DFT results

| compound | space group | theory | remark | result |
|---|---|---|---|---|
| monoclinic CeGd3S4 | C2/m, no. 12 | r2SCAN | - | states at the Fermi level per eV per atom of its element (Ce 5d) 0.59; states at the Fermi level per eV per atom of its element (Ce 4f) 0.80; states at the Fermi level per eV per atom of its element (Gd 5d) 0.64; states at the Fermi level per eV per atom of its element (Gd 4f) 0.13; states at the Fermi level per eV per atom of its element (S 3p) 0.050 |
| Pt2RhSb | P4/mmm | HSE06 | - | calculated band gap 0.0 eV |
| SrAgZn | Pnma | r2SCAN | - | nearest neighbours (Ag–Zn) 2.74 Å; nearest neighbours (Sr–Ag) 3.26 Å |
| orthorhombic Ag3SbF8 | C222, no. 21 | r2SCAN+rVV10 | - | volume 17 Å³/atom |
| La2Cu4GaGe3 | P-4m2 | r2SCAN | metallic, and in good metals electrons carry most of the heat | bulk over shear modulus 1.85; longitudinal sound speed 4.80 km/s; transverse sound speed 2.69 km/s; mean sound speed 2.99 km/s; Debye temperature 340 K; minimum lattice thermal conductivity 0.82 W/(m K) |
| orthorhombic BaNiSi | Cmce, no. 64 | r2SCAN | - | electrons per atom (filled shells, Ba 5p) 6.0; band centre from the Fermi level (filled shells, Ba 5p) -13.76 eV; electrons per atom (filled shells, Ni 3d) 8.9; band centre from the Fermi level (filled shells, Ni 3d) -2.05 eV; electrons per atom (filled shells, Si 3p) 3.6; band centre from the Fermi level (filled shells, Si 3p) -2.36 eV |
| monoclinic Rb2Pu2SnSe6 | C2/m, no. 12 | r2SCAN+rVV10 | - | states at the Fermi level 0.051 per eV per atom |
| trigonal Sc2Ru3Sn | P-3m1, no. 164 | r2SCAN | - | states at the Fermi level per eV per atom of its element (Sc 3d) 0.27; states at the Fermi level per eV per atom of its element (Ru 4d) 0.84; states at the Fermi level per eV per atom of its element (Sn 5s) 0.044; states at the Fermi level per eV per atom of its element (Sn 5p) 0.36 |